First-principles data

the reaction Zn(C2H5)Cl* → ZnCl* + C2H5* on Mo(110)
functional: rev-vdW-DF2
remark: this method missed its lab check; only an estimate, as no saddle converged; a reactant or product has no intact minimum
transition-state energy referenced to the vapour-phase reactant: -0.35 eV

dissociation of adsorbed SiH$_4$ to adsorbed SiH$_3$ and H on Ru(0001) with 1.9 preadsorbed acetylacetonate ligands per nm², 1.59 nm² cell, acac: acetylacetonate
functional: r²SCAN+rVV10//rev-vdW-DF2
remark: the same calculation in rev-vdW-DF2 missed its lab check on clean surfaces' barriers
transition-state energy referenced to the vapour-phase reactant: -2.99 eV